Task: estimate the DFT-PBE result for a (101) film of CaCo2As2 (about 11 Å thick (on the ordered crystal's own axes), with P for the outermost As).
Answer: mean density of states in a window of roughly ±0.2 eV centred on E_F 0.697 states/eV per atom, spin polarization near the Fermi level 7.00 % and highest spin magnetic moment among all atomic sites 0.472 μB

Task: estimate the DFT-PBE result for a (001) film of NiSi (about 8 Å thick).
Answer: mean density of states in a window of roughly ±0.2 eV centred on E_F 0.433 states/eV per atom

Task: estimate the LDA (VWN) result for a (0001)-oriented film of Ru (about 11 Å thick).
Answer: mean density of states in a window of roughly ±0.2 eV centred on E_F 1.187 states/eV per atom

Q: What does WC give for Al1 As1 B1 Sb1 (R3m, #160)?
A: The mean density of states in a window of roughly ±0.2 eV centred on E_F is 0.190 states/eV per atom and the average Fermi velocity is 3.929 10⁵ m/s.

Task: estimate the DFT-PBE result for the (010) surface of niobium tantalum silicide NbTaSi2 (Amm2, #38) (4.9 Å film).
Answer: mean density of states in a window of roughly ±0.2 eV centred on E_F 0.734 states/eV per atom

Q: What does DFT-PBEsol give for the (100) surface of CoNi6 intermetallic (C2/m, #12) (14.9 Å film)?
A: The mean density of states in a window of roughly ±0.2 eV centred on E_F is 1.410 states/eV per atom, the spin polarization near the Fermi level is -76.35 % and the highest spin magnetic moment among all atomic sites is 1.723 μB.

Task: estimate the DFT (LDA) result for the (110) surface of MnCoNi2 intermetallic (Pmmm, #47) (5.9 Å film) (remark: not the ground state; doubtful).
Answer: mean density of states in a window of roughly ±0.2 eV centred on E_F 1.445 states/eV per atom, spin polarization near the Fermi level -12.47 % and highest spin magnetic moment among all atomic sites 3.076 μB

Task: estimate the DFT-PBE result for the (11-20) surface of IrRh2 intermetallic (P-3m1, #164) (4.1 Å film).
Answer: mean density of states in a window of roughly ±0.2 eV centred on E_F 2.073 states/eV per atom